Calculated properties

yttrium palladium bismuthide [No. 186] was studied in r2SCAN, where its NN Pd–Bi separation equals 2.84 Å and its NN Y–Pd separation equals 2.93 Å.

Cs2NpBr2Cl4 [I4/mmm] was studied in r2SCAN+U, where its DOS-weighted average of E − E_VBM over occupied Br 4p states equals -1.00 eV, its electron occupation of the 3p subshell per chlorine atom equals 5.4 and its DOS-weighted average of E − E_VBM over occupied Cl 3p states equals -1.62 eV.